c-Si, Zn-Cr pair (Zn_Si–Cr_i), net charge 0, S = 2 spin state, roughly Cs-symmetric by PBEsol on HSE06 geometries → net spin on all the Cr atoms 2.94 electrons, net spin on all the Si atoms 1.06 electrons, net spin on all the Zn atoms 0.00 electrons